Computed values

Ru3 on S-deficient monolayer MoS2 (freestanding, one S vacancy per 16 top S sites), most stable configuration found, no reaction with the surface
functional: rev-vdW-DF2
remark: the same calculation in r2SCAN+rVV10 missed its lab check
energy per atom relative to the bulk metal: 2.34 eV
binding energy per atom against free atoms (positive if bound): 4.82 eV

2-atom Rh nanocluster on OH- and H-functionalized Si(100)-(2×1) (one of each per dimer, all OH along one edge of the row), best structure found, including reacted configurations
functional: rev-vdW-DF2
remark: the same calculation in r2SCAN+rVV10 missed its lab check; an atom lies within the surface; it reacts with the surface, and a lower structure may well be missing
energy per atom relative to the bulk metal: 0.71 eV
binding energy per atom against free atoms (positive if bound): 5.40 eV

cluster of 6 Ru atoms on α-cristobalite SiO2(101) with 4.9 surface F per nm², most stable configuration found, no reaction with the surface
functional: rev-vdW-DF2
remark: the same calculation in r2SCAN+rVV10 missed its lab check; rests on an intact structure that is metastable against reacting with the surface
energy per atom relative to the bulk metal: 3.07 eV
binding energy per atom against free atoms (positive if bound): 4.09 eV
energy to split into adsorbed clusters of 4 and 2 atoms: 6.59 eV
energy to split into adsorbed clusters of 3 and 3 atoms: 6.46 eV

Pd_4/TiN(111)-Ti (clean surface, Ti-terminated), most stable configuration found, no reaction with the surface
functional: r²SCAN+rVV10
remark: this method missed its lab check; a larger cell may hold a lower, longer shape; the slab's magnetism may be an artefact; this method wrongly makes the bulk metal magnetic
energy per atom relative to the bulk metal: -0.72 eV